DFT-PBE gives the (100) surface of SeTa2 [P4/nmm] (thickness t = 8.4 Å) a mean nearest-neighbour (NN) spacing of 2.682 Å, a distance between the top and bottom atomic planes of the slab of 7.101 Å and a shortest interatomic distance of 2.610 Å. DFT-PBEsol predicts that a neutral In-on-Li antisite (next to 4 Ir and 4 Li) in InIrLi2 [F-43m] (32-atom simulation cell) has a DOS near EF (about ±0.4 eV) of 0.335 states/eV per atom. DFT-r2SCAN predicts that Ga3In2N6Y [P31m] (remark: doubtful: it includes the strain energy of another functional's geometry) has an enthalpy of mixing ΔH_mix from the P3m1 end members InGaN2 and YGaN2 of -4.341 meV/atom. DFT (LDA) gives the (100) surface of HfO2 [Pca21] (5.2 Å film) an electron affinity of 3.7 eV. In experiments on HfO2 (phase not stated), the electron affinity is 2.7 eV. DFT-PBE gives the (11-20) surface of CGeSi2 [P3m1] (thickness t = 6.9 Å) an ionisation energy of 4.4 eV. DFT-r2SCAN predicts that a neutral Mo vacancy defect (next to 6 Se) in MoSSe [P-6m2] (24 atoms per supercell, pure elements as reference) (remark: doubtful: it includes the strain energy of another functional's geometry) has an E_f of 5.4 eV. PET-OMat-S (machine-learned potential) gives the (001) surface of Zr3CN2 [I4/mmm] (7.0 Å film) a surface energy of 1.0 J m-2. DFT-PBEsol predicts that the (110) surface of Rh (thickness t = 5.3 Å) has a DOS near EF (about ±0.2 eV) of 2.281 states/eV per atom. MEAM (force field) predicts that CoMnNi6 [P4/mmm] has a G_VRH of 81.88 GPa, a Hill Young's modulus EH of 214.2 GPa, a single-crystal elastic constant C11 of 255.8 GPa, a single-crystal elastic constant C12 of 150.1 GPa, a single-crystal elastic constant C13 of 151.2 GPa and a single-crystal elastic constant C33 of 255.2 GPa. PW91 gives a Fe-on-Pd substitution in GeNiPd [P4/nmm] (Fe doping level: 25%) a DOS near EF (about ±0.4 eV) of 0.475 states/eV per atom, a spin polarization near the Fermi level of -52.07 %, a total spin magnetic moment of the cell of 1.65 μ_B and a maximum atom-resolved spin moment of 2.066 μ_B. DFT-PBE gives Cr2MgSe4 [Fd-3m] a crystallographic density Dx of 4.741 g cm⁻³, a mean nearest-neighbour (NN) spacing of 2.558 Å, a cell length a of 10.76 Å and an avg. distance from Mg to its 4 NNs of 2.573 Å. MACE-MPA-0 (machine-learned potential) gives the (100) surface of Ru2TaTi [Pmma] (thickness t = 4.4 Å) a surface energy of 2.0 J m-2. PBE+D3(BJ) predicts that a Ta-on-Ge substitution in GeSSe [P3m1] (sublattice concentration 1/9) has a ΔE_sub of -2.1 eV. MACE-MPA-0 (machine-learned potential) gives B2Ca3N6Zn3 [I4mm] a max. Γ phonon freq. (computed cell) of 1709 1/cm. PET-OMAD-S (machine-learned potential) gives B6Hf2Y [R-3m] a volume of 10 Å³ per atom. DFT-PBEsol gives the (11-20) surface of PtSeTe [P3m1] (thickness t = 9.8 Å) a work function of 4.7 eV.